DFT-r2SCAN run on CoPt2 (I4/mmm), (001) surface, ending in Pt over Co finished: electron work function = 5.23 eV
DFT-HSE06 run on Zn4BeS5 (I-4m2), S(Zn), site 4e at 0 0 0.41 finished: E(2+/+) - E_VBM = 0.13 eV, E_CBM - E(2+/+) = 3.62 eV, E(+/0) - E_VBM = 0.61 eV, E_CBM - E(+/0) = 3.14 eV, E(0/-) - E_VBM = 1.88 eV, E_CBM - E(0/-) = 1.87 eV